Cs₂Br₂Cl₃F (P3m1, trigonal); HSE06; volume 46.1 Å³/atom
Co₃PtNi₂ (I4₁/amd, tetragonal), (0 0 1) face, slab thickness = 10.5 Å; PBEsol; surface energy 2.88 J/m2
NbPdSi (Pnma, orthorhombic), point defect Pb_Nb, x_Pb = 25%; r2SCAN; density of states within about 0.4 eV of the Fermi level 0.509 states/eV per atom
Pb2SnSSe2 (Imm2), (100) surface, 4.2 Å film; HSE06; surface energy 0.13 J/m2
ZrPtSi₂ (Cmcm, orthorhombic), point defect As_Si (3-fold site), 1 in every 36 substituted; PBEsol; density of states within about 0.4 eV of the Fermi level 0.258 states/eV per atom
AgGaSe₂O₈ (C2/m, monoclinic), point defect V_O⁰ (site 1 of 3), periodic cell with 48 atoms; HSE06; calculated widest gap near the Fermi level 3.096 eV; calculated gap between filled and empty levels 3.096 eV
Hf₄TiCN₄ (I4/m, tetragonal), point defect Cᵢ⁰, periodic cell with 30 atoms; HSEsol; density of states within about 0.4 eV of the Fermi level 0.275 states/eV per atom
Sc₃NiC₄ (Immm, orthorhombic); MS-B86bl; calculated band gap 0.00 eV; vs measured: band gap 0 eV (a metal, no gap)
Ag₄Al₃ (R3m, rhombohedral), (112̄0) face, slab thickness = 4.4 Å; r2SCAN; work function 4.39 eV
LuCuIn (P31m, trigonal), point defect Sc_Lu, 1 in every 9 substituted; HSE06; density of states within about 0.4 eV of the Fermi level 0.312 states/eV per atom
Mg₈Pd₂Sn₃ (Cmmm, orthorhombic), (1 0 0) face, slab thickness = 13.0 Å; r2SCAN+rVV10 (remark: doubtful); density of states within about 0.2 eV of the Fermi level 0.317 states/eV per atom
Cu₄C₄N₄SeS₃ (Cm, monoclinic); r2SCAN (remark: doubtful); mean electron mass 0.81 m_e
Ba₂TlNbO₆ (I4/m, tetragonal), point defect Hg_Tl, 1 in every 4 substituted; N12 (remark: doubtful: it includes the strain energy of another functional's geometry); substitution energy 2.12 eV
CrSnO2 (P63/mmc); r2SCAN (remark: doubtful); density of states within about 0.4 eV of the Fermi level 0.126 states/eV per atom
Pt4Cu3Sn (I4/mmm), neutral N interstitial, 32-atom cell; r2SCAN; largest shift of a host atom 0.355 Å
AgHS (Ama2); N12-SX; calculated widest gap near the Fermi level 2.058 eV; calculated gap between filled and empty levels 2.058 eV
GaAl2P2Sb (Imm2), neutral Al vacancy (next to 4 P), 30-atom cell; HSE06; calculated widest gap near the Fermi level 1.226 eV; calculated gap between filled and empty levels 0.000 eV
Sc₄As₃S (Cmmm, orthorhombic), point defect Asᵢ⁰, periodic cell with 32 atoms; HSE06; density of states within about 0.4 eV of the Fermi level 0.194 states/eV per atom
ilmenite-type MgSiO₃, point defect H_O, 1 in every 42 substituted; vdW-DF (remark: doubtful: it includes the strain energy of another functional's geometry); substitution energy 7.09 eV
MgRhPdZn (F-43m), (110) surface, 4.3 Å film; PBEsol; surface energy 1.57 J/m2
BaMo₃Te₃ (P6₃/m, hexagonal); r2SCAN-L; volume 26.5 Å³/atom
WTiO₄ (P2₁, monoclinic); PBEsol; volume 9.8 Å³/atom
Ag₂ZnCl₄ (I4̄, tetragonal), point defect Ag_Zn⁰, periodic cell with 35 atoms; RS-DDH; calculated widest gap near the Fermi level 3.201 eV; calculated gap between filled and empty levels 1.444 eV; net spin moment of the cell 1 μB; largest spin moment on one atom 0.288 μB
TaBSe (R3̄m, rhombohedral), point defect V_Ta⁰, 24 atoms per supercell, pure elements as reference; PET-MAD-S 1.6 (machine-learned potential) (remark: doubtful: it includes the strain energy of another functional's geometry); defect formation energy 4.16 eV